First-principles data

formula	system	method	remark	bond length N-C [Å]	bond length N-Zr [Å]	bond length N-Hf (to the surface) [Å]	height above the adsorbate-free surface's top heavy atom [Å]
pristine (1̄11) facet of m-HfO₂	N atom (in C9H17N2Zr; bonded to 2 C and Zr, and to Hf of the surface; one of 2 alike) of the adsorbed product of the step ZrCp(NMe2)3 → Zr(C5H5)(NMe2)2* + NMe2*, coverage 0.76 × 10¹⁴ cm⁻²	r2SCAN+rVV10	the product may have lower forms	1.47	2.19	2.47	1.6